{"formula": "CCHCHCC adsorbed on Rh(100)", "xc": "rev-vdW-DF2", "total net Bader charge summed over the adsorbate atoms [e]": -0.80, "adsorbate-induced work function change, one adsorbate per 1.16 nm² [eV]": -0.45, "highest-frequency harmonic mode of the adsorbate [cm^-1]": 3074}
{"formula": "CH2C on Ir(111) with 3.9 preadsorbed C atoms per nm²", "case": "slab cell with a surface area of 1.03 nm²", "xc": "rev-vdW-DF2", "remark": "the search may have missed a lower arrangement of the layer", "total net Bader charge summed over the adsorbate atoms [e]": -0.27, "change in surface work function after adsorption [eV]": -0.39, "highest-frequency harmonic mode of the adsorbate [cm^-1]": 3098}
{"formula": "AlH2* on Al-terminated NiAl(100)", "xc": "rev-vdW-DF2", "total net Bader charge summed over the adsorbate atoms [e]": -0.54, "adsorbate-induced work function change, one adsorbate per 1.0 nm² [eV]": 0.37, "highest-frequency harmonic mode of the adsorbate [cm^-1]": 1833}
{"formula": "InMe3 adsorbed on α-cristobalite SiO2(101) with 4.9 NH2 per nm²", "case": "associative (non-dissociative) adsorption at 0.61 nm⁻²", "xc": "r2SCAN+rVV10", "remark": "the surface is metastable, as it has a lower form", "q_ads (Bader, net) [e]": -0.09, "vacuum-level change caused by the adsorbate [eV]": 0.80}
{"formula": "O adatom on Mo(321) precovered with 7.2 Cl atoms per nm²", "case": "slab cell with a surface area of 1.11 nm²", "xc": "rev-vdW-DF2", "total net Bader charge summed over the adsorbate atoms [e]": -1.06, "change in surface work function after adsorption [eV]": 0.03, "highest-frequency harmonic mode of the adsorbate [cm^-1]": 508}
{"formula": "SiMe3(NHSiMe3) adsorbed on bare β-Si3N4(0001)", "case": "associative (non-dissociative) adsorption at 0.67 nm⁻²", "xc": "r2SCAN+rVV10", "remark": "the surface is metastable, as it has a lower form; at best metastable, as a reacted form is lower in r2SCAN+rVV10", "q_ads (Bader, net) [e]": 0.05, "vacuum-level change caused by the adsorbate [eV]": -1.31}
{"formula": "PH3 on a bare zinc-blende-phase ZnS(110) slab", "case": "associative (non-dissociative) adsorption at 0.82 nm⁻²", "xc": "r2SCAN+rVV10", "q_ads (Bader, net) [e]": 0.16, "vacuum-level change caused by the adsorbate [eV]": -0.67}
{"formula": "TaBr5 on Si-terminated TaSi2(10-12) with 11.8 preadsorbed Si atoms per nm²", "case": "slab cell with a surface area of 1.53 nm²", "xc": "rev-vdW-DF2", "total net Bader charge summed over the adsorbate atoms [e]": -0.66, "change in surface work function after adsorption [eV]": 0.40, "highest-frequency harmonic mode of the adsorbate [cm^-1]": 228}
{"formula": "CH2CCH2 at Ni-terminated Ni2Si(100) (δ phase, b < a < c axis convention) precovered by 1.9 Cl per nm²", "case": "slab cell with a surface area of 1.05 nm²", "xc": "rev-vdW-DF2", "remark": "the layer rearranges into a higher form than its reference, and a lower one may exist", "total net Bader charge summed over the adsorbate atoms [e]": -0.26, "change in surface work function after adsorption [eV]": -0.56, "highest-frequency harmonic mode of the adsorbate [cm^-1]": 3073}